First-principles data

Crystal & Symmetry & System & Method & Result \\
\hline
Cu(OH)Br & Pbca & - & r2SCAN+rVV10 & total magnetic moment per atom 0.00 μB/atom \\
ZnGa$_2$TiO$_6$ (zinc gallium titanium oxide) & No. 12 & ISPIN = 1 & r2SCAN & crystal density 5.40 g/cm^3; E$_{coh}$ 5.22 eV per atom \\
Zn$_2$Ru$_2$O$_5$ (zinc ruthenium oxide) & No. 1 & - & r2SCAN & cell volume per atom 11.3 Å3/atom \\
Ca$_5$Pd$_3$Te$_2$ (calcium palladium telluride) & No. 63 & - & r2SCAN & cell volume per atom 27.3 Å3/atom \\
HfW$_4$C$_5$ (hafnium tungsten carbide) & No. 160 & (01$\bar{1}$5) surface & r2SCAN & γ$_{surf}$ 3.29 J m-2 \\
NbCu$_2$O$_4$F & No. 58 & - & r2SCAN & crystal density 5.05 g/cm^3; E$_{hull}$ (compound itself excluded from the hull) 105 meV atom⁻¹; E$_{coh}$ 5.14 eV per atom \\
intermetallic Co$_3$Pd & No. 194 & - & r2SCAN & total magnetic moment per atom 1.50 μB/atom \\
Ag$_5$H$_2$F$_{12}$ & No. 12 & - & HSE06, on the structure from r2SCAN, of the electrons alone, at long wavelengths & refr. index 1.743; birefringence δ 0.551 \\
Sn$_2$F (tin fluoride) & No. 141 & ISPIN = 1 & r2SCAN+rVV10 & crystal density 5.42 g/cm^3; E$_{coh}$ 3.70 eV per atom; DOS(E$_F$) 0.002 per eV per atom \\
Mn$_2$WO$_5$ (manganese tungsten oxide) & No. 12 & - & r2SCAN+U & E$_f$ -2.10 eV per atom \\
Co$_7$H (cobalt hydride) & No. 166 & - & PBEsol+DMFT at 600 K with a fixed double counting, paramagnetic & paramagnetic DMFT band gap 0.0 eV; DMFT mass renormalization 2.10; coefficient of the T-linear electronic heat capacity per formula unit in DMFT 94.8 mJ/(mol K²); maximum DMFT instantaneous local moment √⟨m_z²⟩ 1.63 μ_B; largest dynamically screened local magnetic moment along a single axis in the paramagnetic phase (DMFT) 0.80 μ_B \\
Ti$_2$CoB$_6$ (titanium cobalt boride) & No. 51 & - & r2SCAN & incompressibility 259 GPa \\
calcite-type scandium borate & - & - & derived from r2SCAN and from AFQMC on cohesion (with the RPA's size correction) & AFQMC cohesive energy density 0.696 eV/Å³ \\
CaTiSe$_2$ (calcium titanium selenide) & No. 59 & - & r2SCAN & crystal density 4.53 g/cm^3; E$_{hull}$ (compound itself excluded from the hull) 75 meV atom⁻¹; E$_{coh}$ 4.68 eV per atom; DOS(E$_F$) 0.10 per eV per atom \\
V$_3$B$_2$O$_6$ & No. 58 & - & r2SCAN+U & E$_f$ -2.42 eV per atom \\
AuGe2BO6 & C2 & - & r2SCAN & cell volume per atom 12.9 Å3/atom \\
silver perrhenate (AgReO$_4$) & No. 216 & - & HSE06 & calculated energy gap 4.92 eV \\
Cu$_6$W$_4$O$_{15}$ (copper tungsten oxide) & No. 12 & - & HSE06 & cell volume per atom 13.5 Å3/atom \\
NiPd$_2$O$_5$ (nickel palladium oxide) & No. 14 & - & r2SCAN+U & highest magnetic moment on any atom 1.62 μ_B; saturation magnetisation μ_0M_s 0.00 T; E(lowest non-FM order) − E(FM) -13 meV per magnetic atom \\
YAl$_3$S$_6$ (yttrium aluminum sulfide) & No. 72 & - & r2SCAN & crystal density 2.44 g/cm^3; E$_{hull}$ (compound itself excluded from the hull) -4 meV atom⁻¹; E$_{coh}$ 4.81 eV per atom \\
Al$_4$ZnFeMn$_9$B$_{10}$ & No. 38 & - & r2SCAN & highest magnetic moment on any atom 2.56 μ_B; saturation magnetisation μ_0M_s 0.00 T; absolute spin polarisation at the Fermi level 0.00 % \\
Sn2MoTe5 & P-1 & - & r2SCAN+rVV10 & cell volume per atom 30.0 Å3/atom \\
BiSc$_2$Se$_5$ (bismuth scandium selenide) & No. 12 & - & r2SCAN+rVV10 & crystal density 5.66 g/cm^3; E$_{hull}$ (compound itself excluded from the hull) 77 meV atom⁻¹; E$_{coh}$ 4.36 eV per atom \\
PtGeS3 & Pnma & - & vdW-DF-cx & total magnetic moment per atom 0.00 μB/atom \\